compound & system & functional & remark & decadic logarithm of the ZPVE-corrected rate constant of the reverse reaction in s⁻¹ at 125 °C & decadic logarithm of the ZPVE-corrected rate constant of the reverse reaction in s⁻¹ at 400 °C \\
\hline
near-interface oxygen vacancy in a-La$_2$O$_3$/a-SiO$_2$ & 1.2 Å into the amorphous SiO2 from interface 1, total charge 0, reaction: Si-Si + a free H atom → Si• + H-Si, or a bridge of H & HISS + transition-state theory with a kT/h prefactor & one path at one site in one model; not checked against measurements & -1.5 & 4.6 \\
an O vacancy near the interface of Al2O3 on GaN(0001) & 2.9 Å into the amorphous Al2O3 from interface 2, the N face, (000-1), of GaN against Al2O3, total charge +1, reaction: H in the O vacancy → the vacancy + H on a nearby anion & HISS + transition-state theory with a kT/h prefactor & one path at one site in one model; the products have a lower arrangement; not checked against measurements & 6.9 & 9.6 \\
a Si dangling bond (backed by two Si and one O) near the interface of HfSiO4 on Si(001) & 0.7 Å into the Si from interface 1, the upper (001) face of Si against HfSiO4, total charge 0, reaction: among the atoms of Si• + HCl, a step that breaks O-Hf and O-H and forms Si-H and Si-Cl & HSE06 + transition-state theory with a kT/h prefactor & one path at one site in one model; a more direct path may be much lower; not checked against measurements & -2.1 & 4.2 \\
near-interface Si dangling bond with three Si back-bonds at Si$_2$N$_2$O/Si(001) & 1.0 Å into the Si from interface 2, total charge 0, reaction: Si• + H2O → Si-OH + H & LC-ωPBE + transition-state theory with a kT/h prefactor & one path at one site in one model; the bonds that change differ from those named; the released atom ends up bonded, not free; not checked against measurements & -5.9 & 2.0 \\
SiO$_2$ on pseudomorphic Si$_{0.5}$Ge$_{0.5}$(001) with the in-plane lattice constant of Si & Si dangling bond (backed by two Si and one Ge, a centre of the Pb family) near the interface, 0.9 Å into the Si0.5Ge0.5 from interface 1, total charge 0, reaction: Si-H + H2O → Si-OH + H2 & HISS + transition-state theory with a kT/h prefactor & one path at one site in one model; not checked against measurements & -12.4 & -1.8 \\
V_O near the interface of amorphous SiO$_2$ deposited on monolayer MoS$_2$ & 8.0 Å into the amorphous SiO2 from interface 1, total charge 0, reaction: Si-Si + a free H atom → Si• + H-Si, or a bridge of H & RPBE + transition-state theory with a kT/h prefactor & one path at one site in one model; may include a change elsewhere in the stack; not checked against measurements & -10.5 & -0.7 \\
near-interface Ge dangling bond with three Ge back-bonds at GeO$_2$/Ge(111) & 1.0 Å into the Ge from interface 1, total charge 0, reaction: Ge• + H2 → Ge-H + H & HISS + transition-state theory with a kT/h prefactor & one path at one site in one model; the released atom ends up bonded, not free; may include a change elsewhere in the stack; not checked against measurements & -0.8 & 5.1 \\
a Ga dangling bond (backed by three As) near the interface of HfO2 on GaAs(110) & 1.0 Å into the GaAs from interface 2, the lower (110) face of GaAs against HfO2, total charge 0, reaction: Ga• + NH3 → Ga-NH2 + H & RPBE + transition-state theory with a kT/h prefactor & one path at one site in one model; the released atom ends up bonded, not free; not checked against measurements & 4.0 & 7.9 \\
regular In-O bond in the near-interface region of Al$_2$O$_3$ on the cation-terminated (001) surface of In$_{0.5}$Ga$_{0.5}$As & 0.5 Å into the amorphous Al2O3 from interface 1, the upper cation-terminated (001) face of In0.5Ga0.5As against Al2O3, total charge 0, reaction: among the atoms of In-O + HF, a step that breaks In-O and F-H and forms O-H & HSE06 + transition-state theory with a kT/h prefactor & one path at one site in one model; a more direct path may be much lower; not checked against measurements & -0.5 & 5.2 \\
Si dangling bond back-bonded to two O atoms and one Si atom near the SiO$_2$/Si$_{0.75}$Ge$_{0.25}$(110) interface (Si$_{0.75}$Ge$_{0.25}$ strained to Si) & 1.4 Å into the amorphous SiO2 from interface 1, total charge 0, reaction: Si• + H2S → Si-SH + H & HISS + transition-state theory with a kT/h prefactor & one path at one site in one model; the bonds that change differ from those named; the released atom ends up bonded, not free; an end point may not be fully relaxed; more than one step, with one saddle converged; not checked against measurements & -7.0 & 1.4 \\
V_O near the Al$_2$O$_3$/4H-SiC(0001) interface & 5.4 Å into the amorphous Al2O3 from interface 1, the Si face, (0001), of 4H-SiC against Al2O3, total charge +1, reaction: H in the O vacancy → the vacancy + H on a nearby anion & HSE06 + transition-state theory with a kT/h prefactor & one path at one site in one model; the products have a lower arrangement; not checked against measurements & -2.6 & 4.0 \\
Si dangling bond back-bonded to three C atoms near the SiO$_2$/4H-SiC(11$\bar{2}$0) interface & 0.8 Å into the 4H-SiC from interface 1, total charge 0, reaction: Si-H + H′2 → Si-H′ + HH′ & HISS + transition-state theory with a kT/h prefactor & one path at one site in one model; an end point may not be fully relaxed; the products have a lower arrangement; the same calculation in HSE06 missed its lab check & -21.1 & -7.0 \\
V_O near the Si$_4$O$_5$N$_2$/Si(001) interface & 4.7 Å into the amorphous Si4O5N2 from interface 1, total charge 0, reaction: among the atoms of Si-Si + HF, a step that breaks F-H and forms Si-H and Si-F & HSE06 + transition-state theory with a kT/h prefactor & one path at one site in one model; a more direct path may be much lower; the products have a lower arrangement; not checked against measurements & -39.3 & -17.8 \\
a Ge dangling bond (backed by two Ge and one Si) near the interface of SiO2 on relaxed Si0.25Ge0.75(001) & 0.5 Å into the Si0.25Ge0.75 from interface 2, total charge 0, reaction: Ge-H + HF → Ge-F + H2 & HSE06 + transition-state theory with a kT/h prefactor & one path at one site in one model; the products have a lower arrangement; not checked against measurements & 0.0 & 5.5 \\
missing N atom near the interface of a SiO$_2$ film on GaN(1$\bar{1}$00) & 6.2 Å into the GaN from interface 1, total charge +1, reaction: the N vacancy + H2 → 2 H on its cations & HISS + transition-state theory with a kT/h prefactor & one path at one site in one model; not checked against measurements & -14.7 & -3.2 \\
Si dangling-bond defect backed by Ge, O and Si, one each, near the interface of HfO$_2$/SiO$_2$ on Si$_{0.5}$Ge$_{0.5}$(001) strained to Si & 0.4 Å into the Si0.5Ge0.5 from interface 4, the lower (001) face of Si0.5Ge0.5 against SiO2, total charge +1, reaction: Si-H → bare Si + H in a nearby bond & HISS + transition-state theory with a kT/h prefactor & one path at one site in one model; the same calculation in HSE06 missed its lab check & 0.6 & 5.9 \\
As–As bonded As dangling bond with two further Ga back-bonds, close to the Al$_2$O$_3$-on-As-terminated GaAs(001) interface & 1.2 Å into the GaAs from interface 1, the upper As-terminated (001) face of GaAs against Al2O3, total charge 0, reaction: among the atoms of As• + HCl, a step that breaks Cl-H and forms As-H & HISS + transition-state theory with a kT/h prefactor & one path at one site in one model; a more direct path may be much lower; not checked against measurements & -12.6 & -1.9 \\
threefold-coordinated Si atom (O_3≡Si•) near the interface of SiO$_2$ on Si(001) (model 4) & 3.3 Å into the amorphous SiO2 from interface 1, total charge 0, reaction: Si• + H2O → Si-OH + H & HSE06 + transition-state theory with a kT/h prefactor & one path at one site in one model; the bonds that change differ from those named; a higher saddle may be missing; only one step of a longer route, starting from an intermediate; not checked against measurements & 3.2 & 7.4 \\
missing O atom near the interface of an Al$_2$SiO$_5$ film on GaN(0001) & 2.4 Å into the amorphous Al2SiO5 from interface 1, the Ga face, (0001), of GaN against Al2SiO5, total charge +1, reaction: among the atoms of Si-H-Si, a step that breaks O-Al, O-Si, O-Al and Si-H and forms O-H, Al-O and Si-Si & HISS + transition-state theory with a kT/h prefactor & one path at one site in one model; a more direct path may be much lower; the products have a lower arrangement; not checked against measurements & -11.6 & -1.3 \\
O vacancy near the interface of monoclinic HfO$_2$(001) on amorphous SiO$_2$ & 0.5 Å into the monoclinic HfO2 from interface 2, total charge 0, reaction: the O vacancy + H2 → 2 H on its cations & HISS + transition-state theory with a kT/h prefactor & one path at one site in one model; not checked against measurements & -20.8 & -6.8 \\
Ga DB backed by three N atoms near the Al$_{0.25}$Ga$_{0.75}$N(0001)/Al$_2$O$_3$ interface & 0.9 Å into the Al0.25Ga0.75N from interface 1, the Ga face, (0001), of Al0.25Ga0.75N against Al2O3, total charge 0, reaction: Ga-H + NH3 → Ga-NH2 + H2 & HISS + transition-state theory with a kT/h prefactor & one path at one site in one model; an end point may not be fully relaxed; not checked against measurements & 4.8 & 8.4 \\
ordinary O atom close to the interface between HfO$_2$ and the underlying Si(001) & 1.2 Å into the amorphous HfO2 from interface 2, the lower (001) face of Si against HfO2, total charge +1, reaction: H in a bond of the channel → H on the interface's O & HSE06 + transition-state theory with a kT/h prefactor & one path at one site in one model; not checked against measurements & -8.8 & 0.3 \\
a regular Zn-O bond near the interface of amorphous Al2O3 on ZnO(11-20) & 0.1 Å into the ZnO from interface 1, total charge 0, reaction: Zn-O + H2 → Zn-H + H-O & HSE06 + transition-state theory with a kT/h prefactor & one path at one site in one model; not checked against measurements & 7.9 & 10.2 \\
oxygen vacancy (V_O) in the vicinity of the β-Ga$_2$O$_3$($\bar{2}$01)/amorphous SiO$_2$ interface & 6.1 Å into the β-Ga2O3 from interface 1, total charge 0, reaction: the O vacancy + H2 → 2 H on its cations & RPBE + transition-state theory with a kT/h prefactor & one path at one site in one model; the H2 is bound to the site; not checked against measurements & -1.6 & 4.6 \\
near-interface oxygen vacancy in a-Al$_2$O$_3$/a-SiO$_2$ & 2.6 Å into the amorphous Al2O3 from interface 1, total charge 0, reaction: the O vacancy + H2 → 2 H on its cations & r2SCAN+rVV10 + transition-state theory with a kT/h prefactor & one path at one site in one model; not checked against measurements & -16.3 & -4.1 \\